We ran PBEsol+D3(BJ) on Zn2Cd4SSe5 (No. 156) (remark: doubtful: it includes the strain energy of another functional's geometry) and found that its E_form is -0.49 eV per atom.

We ran SevenNet-l3i5 (machine-learned potential) on CaSrN12 (No. 22) and found that its E_form is -0.24 eV per atom.

We ran DFT-LDA on PbCaSSe (No. 160) and found that its E_form is -1.37 eV per atom.

When PtAu2In (I-4m2) is calculated with HSE06 hybrid DFT, the E_form is -0.27 eV per atom.

When BiNb3TaN3 (No. 8) is calculated with r2SCAN meta-GGA, the E_form is -0.59 eV per atom.

When YRhPdIn (F-43m) is calculated with PET-OMat-S (machine-learned potential), the E_form is -0.75 eV per atom.

We ran optB88-vdW on Pb5SnS2Te4 (No. 8) (remark: doubtful: it includes the strain energy of another functional's geometry) and found that its E_form is -0.47 eV per atom.

When SnCoFeCr (No. 216) is calculated with RPA@PBEsol (remark: doubtful: it includes the strain energy of another functional's geometry), the E_form is 0.10 eV per atom.

We ran r²SCAN+D3(BJ)-ATM on BaPBiO6 (No. 149) and found that its E_form is -1.95 eV per atom.

When NbTi2SiC4 (P3m1) is calculated with r²SCAN+D3(BJ), the E_form is -0.21 eV per atom.

We ran mBEEF on CaOBr (No. 12) (remark: doubtful: it includes the strain energy of another functional's geometry) and found that its E_form is -2.28 eV per atom.

When LaCaAsSe (No. 160) is calculated with r²SCAN+D3(BJ), the E_form is -2.04 eV per atom.

We ran DFT (PBEsol) on In3BP4 (No. 115) and found that its E_form is 0.02 eV per atom.

We ran HSE06 hybrid DFT on Ti2SSeTe2 (No. 156) (remark: doubtful: it includes the strain energy of another functional's geometry) and found that its E_form is -1.10 eV per atom.

When TiHfTe6 (No. 6) is calculated with rVV10, the E_form is -0.49 eV per atom.

When Pd3Al (P63/mmc) is calculated with HSE06 hybrid DFT, the E_form is -0.77 eV per atom.

We ran DFT-LDA on A15 PtNb3 and found that its E_form is -0.43 eV per atom.

When PdNiTi4 (No. 65) is calculated with DFT (PBEsol), the E_form is -0.37 eV per atom.

We ran optB88-vdW on Ir2ZrSc (No. 65) and found that its E_form is -1.01 eV per atom.

When Lu4Ba3O9 (No. 155) is calculated with r²SCAN+D3(BJ) (remark: doubtful: it includes the strain energy of another functional's geometry), the E_form is -3.53 eV per atom.

When TiAg4Te4 (No. 121) is calculated with optB88-vdW, the E_form is -0.22 eV per atom.

We ran WC on Ag2NaCsSe2 (No. 164) and found that its E_form is -0.70 eV per atom.

We ran r²SCAN+SOC on PbGe2Si5 (No. 25) and found that its E_form is 0.16 eV per atom.

We ran DFT-LDA on BiBaAs (No. 11) (remark: doubtful: it includes the strain energy of another functional's geometry) and found that its E_form is -0.77 eV per atom.